Compound  Space group  Case  Theory  Remark  Result
tetragonal BaHfP2  P4/nmm  -  SOGGA  doubtful: it includes the strain energy of another functional's geometry  formation energy -1.06 eV/atom
AgIrPt4Al8  P2/m  -  rev-vdW-DF2  -  density of states within about 0.4 eV of the Fermi level 0.269 states/eV per atom
orthorhombic NbV2W9  Immm  sheared by +1.8% between the [010] and [001] axes  PBEsol  -  density of states within about 0.4 eV of the Fermi level 0.448 states/eV per atom; energy relative to the unstrained cell 1.863 meV/atom; shear stress 2.123 GPa
TiPdPb  F-43m  -  GW (G0W0 from LDA)  -  calculated band gap 0.51 eV